Simulation summary

* gold tin bismuth antimonide Au3SnBiSb in Cmcm: DFT-HSE06 (remark: doubtful: the cell and its end members may not have kept one structure) alloy formation enthalpy from the I4/mmm parent compounds Au3SnSb2 and Au3SnBi2 4.775 meV/atom